Computed values

Within PBE, Al4 Ga1 Sb5 [R3m, no. 160] (+1.5% equibiaxial strain in (0001)) is found to have a theoretical energy band gap of 0.3 eV. Experiment gives Al0.8Ga0.2Sb (alloy, F-43m) a band gap of 1.49 eV (300 K, cast ingot, p-type 8.6e17 to 2.8e18 cm-3, optical).
Co2 Ni2 Pt1 [R-3m, no. 166] was studied in PET-OMat-S (machine-learned potential) (remark: without LO-TO splitting), where its maximum zone-center phonon frequency (no LO-TO splitting) equals 282 cm-1.
O4 Si1 Ti1 [P63mc, no. 186] (+1% equibiaxial strain in (0001)) was studied in HSE06, where its theoretical energy band gap equals 5.7 eV.
Ni6Ag2BiSb [Pmm2] was studied in r2SCAN, where its crystal density equals 9.668 g cm⁻³, its average distance from each atom to its closest neighbor equals 2.465 angstrom, its unit-cell parameter a equals 4.165 angstrom, its b-axis lattice constant equals 5.026 angstrom, its unit-cell parameter c equals 7.374 angstrom and its average distance from the Ag site to its 8 nearest neighbors equals 2.684 angstrom.
Within SevenNet-l3i5 (machine-learned potential), Co6 Ge5 Si1 Ti1 [P6mm, no. 183] (under uniaxial strain of -0.75% in the [0001] direction) is found to have a volume per atom of 13 Å3/atom.
MnP-type FeAs [Pnma, no. 62] ((100) plane strained biaxially by +1.5%, remaining dimensions unchanged) was studied in SevenNet-l3i5 (machine-learned potential), where its E_strain equals 4.307 meV/atom and its average in-plane stress (tensile positive) equals 3.314 GPa.
Pt1 Te4 V1 [P2/m, no. 10] was studied in PBE+D3(BJ), where its net magnetic moment μ equals 0.3 μ_B/atom.
Within PBEsol, Mo1 N2 Ti1 [P-6m2, no. 187] is found to have a density of states within about 0.2 eV of the Fermi energy of 0.343 states/eV per atom and an average vF of 2.071 10⁵ m/s.
Within r2SCAN+rVV10, Re2 Te8 Ti1 W1 [Pm, no. 6] (external pressure of 1.5 GPa) is found to have a density of states within about 0.4 eV of the Fermi energy of 0.397 states/eV per atom.
Within PBEsol, LaScO3 [P3m1] (at 8 GPa) is found to have a CBM effective mass of 1.04 m_0.
Within PET-MAD-S 1.6 (machine-learned potential), Ga2 In4 P3 Sb3 [P3m1, no. 156] is found to have a volume per atom of 28 Å3/atom.
Cu2 Hf1 In2 O8 Sn1 [Imm2, no. 44] was studied in r2SCAN, where its density of states within about 0.4 eV of the Fermi energy equals 0.221 states/eV per atom, its spin polarization P close to the Fermi level equals -64.62 % and its largest on-site spin moment equals 0.166 Bohr magnetons.